{"compound": "O-deficient site (V_O) with added Cl close to the a-HfO2/a-SiO2 interface", "system": "a-HfO2 side of interface 1, d = 2.7 Å", "method": "HSE06 hybrid DFT", "remark": "one site in one model; shallow levels aren't counted", "stable charge state at the VBM of amorphous HfO2 [e]": 3, "q at E_F = E_CBM of amorphous HfO2 [e]": -3}
{"compound": "an O vacancy with added 2 H near the interface of amorphous HfO2 on amorphous Al2O3", "system": "0.1 Å into the amorphous Al2O3 from interface 1", "method": "HISS", "remark": "one site in one model; shallow levels aren't counted; the passivant doesn't stay bonded at the defect; the defect moves or rebonds away from this site; a nearby site is lower; a lower state of another sort isn't counted; its depth differs with its charge", "stable charge state at the VBM of amorphous HfO2 [e]": 4, "q at E_F = E_CBM of amorphous HfO2 [e]": 0.00}